Formula; Space group; Case; Functional; Remark; Result
wurtzite magnesium telluride(10-10) surface; -; -; HSE06, as a correction to r²SCAN+rVV10; -; "HSE06-calculated ionization energy (IE) 6.43 eV; hybrid-functional (HSE06) electron affinity at the most stable facet 3.05 eV"
LiCuSiS3; C222_1, No. 20; P substitutional on S (PS); the study of a defect (r²SCAN, against HSE06's band edges); -; E_form (mid-gap Fermi level, growth conditions favoring the defect) 1.01 eV
Ti2Ir2Au2Al; Amm2, No. 38; -; DFT-r2SCAN; -; calculated bandgap 0.0 eV
ordered K0.5Li0.5NbO2; P-3m1, No. 164; -; DFT-HSE06; -; calculated minimum direct band gap 2.33 eV
ordered Sr0.25Ca0.75O; Cmmm, No. 65; -; DFT-r2SCAN; -; bulk modulus B 110 GPa
PtAlTe; P2_1/c, No. 14; -; r²SCAN+rVV10; -; "volumetric mass density 9.31 g/cc; signed distance to the hull of all other phases (positive above) 108 meV/atom; cohesive energy (E_coh) 4.76 eV/atom"
ordered HfGe0.6Si0.4O4; I-4, No. 82; -; DFT-r2SCAN; -; "volumetric mass density 8.16 g/cc; signed distance to the hull of all other phases (positive above) 33 meV/atom; cohesive energy (E_coh) 6.70 eV/atom"
Si27O52; C2, No. 5; -; a learned potential, harmonic, on a structure that the potential relaxed and DFT didn't; -; "lowest Γ-point optical phonon frequency from a machine-learned potential (negative if imaginary) 60 cm⁻¹; ω_max(Γ) (MLIP, no LO-TO splitting) 1241 cm⁻¹; lowest vibrational wavenumber among modes that double the unit cell (machine-learned force field, negative when imaginary) 42 cm⁻¹; frequency of the most unstable phonon mode with a machine-learned interatomic potential (negative, or 0 if all modes are stable) 0 cm⁻¹; upper limit of the phonon spectrum predicted by an ML potential 1261 cm⁻¹; ⟨ωph⟩ (ML potential) 570 cm⁻¹"
La3Co4Si2B2I; I-4m2, No. 119; -; DFT-r2SCAN; -; "Wulff-averaged surface energy 0.54 J/m2; percentage of total facet area from the dominant form in the equilibrium morphology 70 %; flatness of the minimum-surface-energy crystal shape 4.96; elongation of the equilibrium crystal shape 1; ECS sphericity 0.63; formation energy ΔEf for a 5 nm crystallite -0.522 eV/atom"
Zn3Al5Re4O11N5; R3m; (10-11) surface; DFT-r2SCAN; may be polar; surface formation energy 1.9 J/m2
CuSiP2(100) surface; I-42d, No. 122; -; DFT-r2SCAN; -; WF 5.3 eV
Cu6PtO8; C2/m, No. 12; -; DFT-r2SCAN; -; "largest site-resolved magnetic moment 0.55 μ_B; volume magnetization μ0M 0.00 T; energy of the lowest non-ferromagnetic order relative to the ferromagnetic state -45 meV per magnetic atom"
ZnC2O4·2H2O; C2/c; -; r²SCAN+rVV10; -; bulk modulus B 36 GPa
Ti4Ta2C4Sb3; P-6m2, No. 187; -; DFT-r2SCAN; -; V/N 16 Å3/atom
LiCuZnTe2(111) surface; Cm, No. 8; -; DFT-r2SCAN; may be polar; surface formation energy 0.2 J/m2
Lu3NbO7; P1; -; DFT-r2SCAN; -; bulk modulus B 167 GPa